Calculations on Ba2InGaO5 (barium indium gallium oxide) (Imma, orthorhombic) with r2SCAN yield a V/N of 15.7 A^3/atom.
Calculations on IrNb9S20 (iridium niobium sulfide) (P-1, triclinic) with r2SCAN+rVV10 yield a stiffness coefficient c44 of 43.0 GPa, a stiffness coefficient c55 of 41.9 GPa, a stiffness coefficient c66 of 30.5 GPa, a stiffness coefficient c14 of 8.7 GPa, a stiffness coefficient c15 of 3.6 GPa and a stiffness coefficient c16 of 5.3 GPa.
Calculations on Rb2CuBr3Cl (Immm, orthorhombic) with r2SCAN+U+rVV10 yield a local magnetic moment on Cu of 0.46 Bohr magnetons and a local magnetic moment on Cl of 0.10 Bohr magnetons.
With r2SCAN+U, we obtain for RbCeMgBr6 (rubidium cerium magnesium bromide) (P-31c, trigonal) an occupied Br 4p band centre relative to the VBM of -2.32 eV.